Relaxed structures from a DFT study of Te on P's site at the P core of the 30° Shockley partial in InP (F-43m)

They can include metastable forms and reference structures, such as a clean host or a free molecule. Learned potentials proposed many of the starting structures, and made any amorphous part.

The defect in the dipole's cell (In288P287Te, net moment 1 μB), relaxed in r2SCAN:
576
Lattice="22.3452 -20.4671 0.9988 21.172 20.4671 -0.9253 0 0 16.707" pbc="T T T"
P 13.011 9.785 -0.403
In 27.555 7.235 -0.253
P 27.527 9.788 -0.254
In 15.439 10.625 -0.274
In 29.92 10.671 -0.343
P 15.469 13.189 -0.25
P 17.904 6.388 -0.226
P 25.153 6.379 -0.192
In 20.32 7.229 -0.189
P 20.294 9.785 -0.206
In 22.707 10.634 -0.2
P 22.711 13.19 -0.161
In 17.894 14.036 -0.17
In 25.119 14.048 -0.194
In 25.221 3.826 -0.132
P 17.963 16.595 -0.077
P 25.155 16.602 -0.112
In 15.781 0.432 0.021
In 22.951 0.417 0.028
In 20.389 17.464 -0.048
P 13.406 -0.434 0.127
In 13.504 -2.99 0.249
In 28.003 -2.989 0.239
P 30.532 -7.238 0.394
P 32.971 -3.75 0.375
In 11.165 -6.443 0.46
In 32.95 -6.338 0.487
P 11.148 -3.908 0.485
P 8.747 -7.256 0.621
In 6.387 -2.987 0.767
In 35.413 -2.967 0.839
P 6.473 -0.439 0.993
In 4.119 0.442 0.993
P 42.935 -0.445 1.124
In 40.555 0.428 1.174
P 35.651 -0.42 1.267
P 4.417 2.991 1.253
In 6.876 3.803 1.344
P 6.931 6.372 1.437
In 35.964 3.911 1.51
P 35.982 6.451 1.554
In 9.369 7.189 1.618
P 11.889 2.915 1.747
P 33.548 3.155 1.72
In 31.148 7.307 1.701
P 31.136 9.848 1.73
In 11.798 10.66 1.667
P 9.796 -0.573 1.759
In 14.293 3.813 1.849
P 14.249 6.376 1.765
P 28.767 6.399 1.832
P 16.659 9.784 1.824
In 26.316 10.634 1.841
In 28.815 3.845 1.888
P 21.531 6.377 1.906
In 16.671 7.223 1.851
In 23.94 7.227 1.896
P 23.91 9.781 1.886
In 19.08 10.63 1.881
P 19.099 13.19 1.92
P 26.31 13.185 1.881
In 21.516 14.046 1.937
P 19.19 2.976 1.955
P 26.429 2.971 1.962
In 21.599 3.822 1.97
P 21.576 16.603 2.032
In 23.993 17.473 2.004
P 31.31 -0.453 2.055
P 24.187 -0.444 2.112
In 19.331 0.425 2.118
In 26.579 0.419 2.078
P 16.928 -0.424 2.155
In 12.052 0.371 2.178
In 33.547 0.678 2.162
P 19.532 -17.482 2.295
In 21.943 -16.617 2.256
P 22.012 -14.06 2.338
P 19.592 -7.235 2.348
In 22.002 -6.392 2.336
P 21.938 -3.838 2.258
In 17.08 -2.976 2.279
In 24.348 -2.996 2.271
In 17.217 -13.181 2.392
In 24.43 -13.21 2.351
P 24.452 -10.65 2.375
P 17.211 -10.632 2.418
In 19.62 -9.788 2.372
In 26.876 -9.815 2.423
P 26.865 -7.252 2.387
In 14.745 -6.375 2.426
P 14.679 -3.821 2.369
P 29.243 -3.84 2.362
In 31.667 -2.982 2.417
In 12.372 -9.778 2.546
In 29.286 -6.405 2.463
P 31.732 -10.696 2.565
P 12.344 -7.227 2.571
P 34.165 -7.228 2.603
In 9.912 -2.936 2.556
In 7.539 -6.426 2.728
In 36.601 -6.415 2.827
P 7.556 -3.891 2.817
P 36.659 -3.85 2.913
In 39.109 -3.02 3.017
P 2.986 -0.434 3.105
In 7.906 0.408 3.056
P 39.36 -0.467 3.243
In 0.598 0.433 3.164
In 36.998 0.405 3.326
P 8.113 2.954 3.451
P 37.117 2.971 3.562
P 10.588 6.315 3.738
In 34.779 7.29 3.651
In 10.574 3.728 3.759
In 32.347 4.013 3.808
P 32.349 6.531 3.795
In 13.005 7.206 3.835
P 13.011 9.783 3.775
In 29.929 10.666 3.836
In 27.555 7.246 3.922
P 27.528 9.797 3.922
In 15.435 10.631 3.903
P 15.461 13.198 3.928
P 15.532 2.968 3.97
P 30.02 2.987 3.972
In 17.953 3.816 4.027
In 25.216 3.827 4.042
P 17.893 6.374 3.952
P 25.156 6.381 3.982
In 20.311 7.221 3.988
P 20.291 9.779 3.971
In 22.705 10.633 3.978
P 22.717 13.191 4.018
In 17.888 14.037 4.01
In 25.128 14.052 3.985
In 30.098 0.422 4.134
P 22.82 2.969 4.065
P 17.949 16.597 4.111
P 25.177 16.61 4.077
In 20.375 17.463 4.128
P 27.737 -0.458 4.203
P 20.581 -0.438 4.19
In 15.657 0.419 4.221
In 22.974 0.417 4.184
P 23.135 -17.475 4.341
In 25.563 -16.621 4.347
In 20.717 -2.989 4.334
P 13.236 -0.431 4.346
In 18.344 -16.618 4.394
P 25.635 -14.06 4.441
In 20.81 -13.206 4.431
P 23.218 -7.245 4.431
In 18.379 -6.39 4.434
P 25.574 -3.852 4.377
P 18.315 -3.838 4.355
In 27.99 -3.004 4.425
P 18.399 -14.06 4.468
In 28.064 -13.223 4.513
P 28.094 -10.656 4.525
P 20.823 -10.648 4.457
In 16.004 -9.787 4.511
In 23.238 -9.802 4.459
P 15.975 -7.238 4.492
In 25.636 -6.409 4.464
In 13.464 -2.975 4.463
P 13.601 -10.637 4.598
In 30.522 -9.813 4.634
P 30.532 -7.236 4.573
P 32.983 -3.758 4.558
In 11.119 -6.351 4.662
In 32.952 -6.347 4.667
P 11.058 -3.781 4.69
P 8.738 -7.257 4.805
In 6.421 -3.003 4.937
In 35.441 -3.001 5.002
P 6.656 -0.444 5.125
In 4.248 0.434 5.18
P 42.883 -0.443 5.295
In 33.541 0.671 5.302
P 35.777 -0.467 5.41
In 40.499 0.431 5.368
P 4.434 2.99 5.436
In 6.876 3.829 5.517
P 6.93 6.39 5.614
In 35.97 3.906 5.659
P 35.982 6.445 5.721
In 9.367 7.2 5.797
In 11.799 10.661 5.844
P 11.838 2.88 5.929
P 33.561 3.132 5.851
P 14.234 6.353 5.946
In 31.14 7.308 5.907
P 31.134 9.845 5.916
In 14.27 3.784 6.031
In 28.801 3.848 6.047
P 28.76 6.4 6.006
In 16.659 7.21 6.027
P 16.653 9.774 5.998
In 26.316 10.627 6.021
P 19.2 2.974 6.124
P 26.418 2.97 6.135
In 21.608 3.822 6.146
P 21.534 6.376 6.08
In 23.942 7.224 6.071
P 23.909 9.778 6.063
In 19.075 10.623 6.057
P 19.097 13.182 6.093
P 26.304 13.178 6.066
In 21.513 14.042 6.112
P 31.428 -0.41 6.198
P 21.569 16.6 6.202
In 23.982 17.476 6.176
P 24.161 -0.451 6.291
P 16.987 -0.439 6.258
In 19.374 0.424 6.259
In 26.542 0.417 6.277
In 21.934 -16.616 6.435
P 21.933 -3.842 6.433
In 17.107 -2.99 6.437
In 24.343 -3.001 6.448
P 19.518 -17.48 6.477
P 22.006 -14.058 6.516
In 24.425 -13.206 6.527
In 19.619 -9.792 6.547
P 19.59 -7.239 6.523
In 22 -6.396 6.513
P 14.72 -3.863 6.508
P 29.257 -3.826 6.539
In 12.102 0.382 6.534
In 17.216 -13.184 6.566
P 17.21 -10.635 6.592
P 24.451 -10.647 6.552
In 26.875 -9.809 6.606
P 26.869 -7.245 6.566
In 14.765 -6.412 6.587
In 29.291 -6.394 6.643
In 31.68 -2.949 6.589
P 31.731 -10.69 6.744
In 12.383 -9.825 6.692
P 12.37 -7.284 6.679
P 34.164 -7.228 6.784
In 7.535 -6.445 6.916
In 9.936 -3.103 6.913
In 36.595 -6.405 7.011
P 7.532 -3.903 7.023
P 36.638 -3.839 7.115
In 39.082 -2.999 7.198
P 2.976 -0.429 7.23
In 0.59 0.436 7.298
In 7.667 0.431 7.321
P 39.261 -0.44 7.43
In 36.878 0.467 7.573
P 8.089 2.957 7.622
P 9.938 -0.636 7.766
P 37.089 3.014 7.751
In 34.773 7.264 7.829
P 10.579 6.312 7.915
In 10.566 3.727 7.954
In 32.349 3.907 7.972
P 32.359 6.453 7.96
In 12.999 7.205 8.013
P 13.008 9.781 7.952
In 29.917 10.65 8.02
P 15.566 2.971 8.137
P 29.992 2.999 8.136
P 17.903 6.386 8.126
In 27.553 7.228 8.107
P 20.291 9.782 8.149
P 27.522 9.78 8.102
In 15.434 10.626 8.076
P 15.463 13.192 8.1
In 30.159 0.457 8.25
P 22.826 2.967 8.244
In 17.978 3.832 8.196
In 25.224 3.824 8.225
P 25.152 6.376 8.161
In 20.32 7.227 8.164
In 22.704 10.63 8.155
P 22.705 13.186 8.196
In 17.888 14.038 8.18
In 25.113 14.04 8.165
P 17.949 16.597 8.272
P 25.135 16.593 8.256
In 20.372 17.466 8.298
P 20.578 -0.437 8.367
P 27.778 -0.444 8.352
In 15.868 0.435 8.359
In 22.969 0.415 8.37
P 23.132 -17.475 8.515
In 25.56 -16.617 8.523
P 18.319 -3.842 8.532
In 20.719 -2.988 8.511
P 13.533 -0.491 8.457
In 18.328 -16.612 8.576
P 18.392 -14.055 8.647
P 25.632 -14.058 8.615
In 20.804 -13.203 8.609
P 20.82 -10.645 8.635
In 23.235 -9.8 8.637
P 23.217 -7.242 8.609
In 18.379 -6.396 8.611
In 25.636 -6.404 8.642
P 25.577 -3.845 8.553
In 13.557 -3.045 8.621
In 27.993 -2.99 8.597
In 28.064 -13.227 8.698
P 28.093 -10.66 8.706
In 15.999 -9.802 8.69
P 15.976 -7.251 8.671
P 32.975 -3.753 8.735
P 13.595 -10.659 8.771
In 30.52 -9.812 8.813
P 30.529 -7.236 8.752
In 11.186 -6.571 8.816
In 32.948 -6.338 8.844
P 11.236 -4.06 8.837
P 8.745 -7.279 8.986
In 6.359 -3.004 9.125
In 35.415 -2.935 9.199
P 6.401 -0.45 9.327
P 42.895 -0.44 9.443
In 4.064 0.461 9.379
In 40.512 0.43 9.504
P 35.605 -0.397 9.612
P 4.408 2.999 9.622
In 6.873 3.806 9.711
P 6.927 6.371 9.8
In 35.927 3.894 9.87
P 35.974 6.439 9.911
P 9.982 -0.647 10.018
P 33.524 3.124 10.046
In 9.365 7.193 9.98
In 11.796 10.663 10.02
P 11.909 2.912 10.077
P 14.253 6.377 10.118
In 31.149 7.282 10.061
P 31.141 9.822 10.085
In 14.319 3.817 10.199
P 28.767 6.383 10.186
In 16.675 7.227 10.204
P 16.657 9.786 10.175
P 23.915 9.784 10.24
In 19.077 10.631 10.234
In 26.322 10.635 10.198
P 26.319 13.188 10.237
P 19.21 2.979 10.301
P 26.432 2.966 10.318
In 21.616 3.828 10.323
In 28.824 3.828 10.257
P 21.54 6.382 10.258
In 23.948 7.229 10.251
P 19.089 13.19 10.271
In 21.504 14.043 10.29
P 31.265 -0.461 10.352
In 26.578 0.413 10.44
P 21.548 16.6 10.382
In 23.958 17.469 10.359
P 17.037 -0.439 10.465
P 24.184 -0.445 10.469
In 12.268 0.393 10.468
In 19.413 0.431 10.459
P 19.513 -17.481 10.648
In 21.926 -16.615 10.608
P 21.935 -3.838 10.612
In 17.132 -2.991 10.624
In 24.346 -2.997 10.626
P 22.002 -14.058 10.691
In 17.206 -13.188 10.749
In 24.42 -13.209 10.703
P 24.445 -10.65 10.729
In 19.615 -9.791 10.726
P 26.857 -7.254 10.744
P 19.589 -7.237 10.704
In 21.999 -6.393 10.691
P 14.749 -3.871 10.715
P 29.231 -3.847 10.717
In 33.505 0.658 10.683
P 17.207 -10.637 10.775
In 26.869 -9.815 10.784
In 14.78 -6.422 10.772
In 29.278 -6.407 10.82
In 9.988 -3.118 10.838
In 31.647 -2.965 10.757
P 31.73 -10.695 10.921
In 12.398 -9.87 10.89
P 12.403 -7.339 10.896
P 34.163 -7.225 10.958
In 7.55 -6.419 11.089
In 36.596 -6.406 11.178
P 7.57 -3.87 11.171
P 36.653 -3.843 11.268
In 7.822 0.377 11.315
In 39.1 -3.011 11.369
P 2.884 -0.438 11.437
In 0.517 0.441 11.498
P 39.351 -0.461 11.589
In 36.969 0.378 11.689
P 8.155 2.904 11.78
P 37.094 2.958 11.92
In 34.781 7.275 12.019
In 10.618 3.712 12.114
P 10.594 6.302 12.085
P 13.01 9.787 12.127
In 32.381 3.988 12.167
P 32.353 6.513 12.154
In 13.007 7.212 12.185
In 29.93 10.65 12.187
P 15.57 2.979 12.316
P 30.042 2.966 12.328
P 17.907 6.387 12.302
P 25.16 6.378 12.338
In 20.323 7.23 12.34
In 27.562 7.236 12.278
P 20.295 9.786 12.323
P 27.53 9.787 12.276
In 15.435 10.634 12.254
In 22.708 10.636 12.33
P 15.457 13.199 12.278
In 25.123 14.052 12.333
P 22.828 2.97 12.423
In 17.983 3.832 12.373
In 25.226 3.823 12.401
P 22.713 13.193 12.368
In 17.883 14.04 12.363
P 25.164 16.606 12.418
In 15.816 0.431 12.514
In 30.124 0.389 12.483
P 17.939 16.598 12.464
In 20.361 17.465 12.484
P 13.446 -0.46 12.575
P 27.741 -0.457 12.563
P 20.597 -0.432 12.566
In 22.99 0.418 12.554
P 23.115 -17.472 12.693
In 18.315 -16.623 12.748
In 25.544 -16.61 12.707
P 25.567 -3.851 12.735
P 18.328 -3.836 12.725
In 20.728 -2.985 12.696
P 18.39 -14.063 12.825
P 25.627 -14.053 12.794
In 20.8 -13.206 12.786
P 20.815 -10.647 12.815
In 23.231 -9.801 12.815
P 23.211 -7.243 12.789
In 18.384 -6.39 12.796
In 25.63 -6.407 12.821
In 13.526 -3.018 12.786
In 27.983 -3.002 12.779
In 28.062 -13.23 12.879
P 28.095 -10.662 12.882
In 16.006 -9.794 12.875
P 15.983 -7.245 12.864
P 30.534 -7.235 12.926
P 11.161 -3.947 12.938
P 32.987 -3.739 12.903
P 13.607 -10.653 12.978
In 30.522 -9.812 12.99
In 11.176 -6.486 12.961
In 32.951 -6.327 13.017
P 8.754 -7.272 13.154
In 6.39 -2.961 13.279
In 35.453 -2.982 13.369
P 6.503 -0.404 13.42
In 4.128 0.442 13.497
In 33.59 0.65 13.497
P 42.862 -0.442 13.656
In 40.481 0.428 13.723
P 35.832 -0.478 13.824
P 4.421 2.988 13.782
In 6.891 3.77 13.859
In 35.957 3.903 14.024
P 6.937 6.346 13.961
P 35.985 6.446 14.093
In 9.369 7.182 14.148
Te 9.861 -0.56 14.159
P 33.573 3.1 14.224
In 11.795 10.661 14.196
P 11.928 2.955 14.274
P 14.262 6.401 14.295
In 31.148 7.3 14.261
P 16.663 9.794 14.35
P 31.138 9.84 14.272
In 14.337 3.848 14.38
In 28.823 3.835 14.394
P 21.537 6.379 14.435
P 28.768 6.392 14.362
In 16.685 7.237 14.379
In 23.945 7.226 14.424
P 23.91 9.78 14.415
In 19.084 10.634 14.41
In 26.318 10.628 14.372
P 19.1 13.191 14.445
P 26.305 13.179 14.411
P 19.203 2.98 14.482
P 26.432 2.969 14.495
In 21.61 3.824 14.5
In 21.515 14.047 14.464
In 23.981 17.477 14.524
P 16.98 -0.426 14.644
P 31.478 -0.387 14.561
In 19.372 0.429 14.633
In 26.563 0.416 14.644
P 21.568 16.603 14.552
P 24.173 -0.444 14.667
In 12.382 0.469 14.691
P 19.507 -17.481 14.825
In 21.92 -16.614 14.788
P 21.933 -3.837 14.8
In 17.111 -2.978 14.799
In 24.344 -2.996 14.809
P 22.002 -14.056 14.868
In 17.215 -13.181 14.926
In 24.42 -13.203 14.882
P 24.45 -10.644 14.905
In 19.618 -9.787 14.908
P 19.588 -7.233 14.89
P 26.87 -7.245 14.919
In 14.762 -6.4 14.949
In 21.999 -6.392 14.873
P 14.72 -3.846 14.882
P 29.261 -3.825 14.888
In 31.678 -2.919 14.926
P 17.209 -10.63 14.96
In 26.875 -9.808 14.959
In 29.292 -6.391 14.993
P 31.731 -10.703 15.094
In 12.384 -9.815 15.067
P 12.369 -7.272 15.065
P 34.161 -7.227 15.133
In 9.957 -3.22 15.082
In 7.532 -6.438 15.256
P 7.527 -3.893 15.343
In 36.596 -6.415 15.368
P 36.648 -3.853 15.472
In 39.088 -3 15.56
P 2.95 -0.431 15.588
In 0.574 0.438 15.66
In 7.677 0.422 15.652
P 39.305 -0.446 15.817
In 36.929 0.463 15.926
P 8.124 2.938 15.979
P 37.104 3.012 16.107
In 34.772 7.291 16.19
In 10.602 3.709 16.315
In 32.371 3.908 16.308
P 10.587 6.302 16.263
P 32.366 6.457 16.325
In 13.002 7.209 16.366
P 15.562 2.981 16.499
P 30.012 3.003 16.501
In 30.206 0.461 16.597
P 22.821 2.97 16.601
In 17.973 3.832 16.554
P 20.552 -0.431 16.748
P 27.819 -0.438 16.723
P 23.131 -17.473 16.861
In 18.34 -16.612 16.932
In 25.56 -16.615 16.871
P 18.301 -3.828 16.905
P 25.586 -3.841 16.908
In 20.706 -2.984 16.875
P 18.4 -14.055 17.003
P 25.634 -14.056 16.965
In 20.81 -13.202 16.965
In 28.071 -13.239 17.039
P 20.826 -10.644 16.991
In 23.24 -9.798 16.992
P 15.961 -7.229 17.044
P 23.223 -7.24 16.964
In 18.368 -6.383 16.974
In 25.641 -6.4 16.994
P 28.097 -10.669 17.052
In 15.994 -9.782 17.052
P 13.586 -10.627 17.155
In 30.523 -9.817 17.162
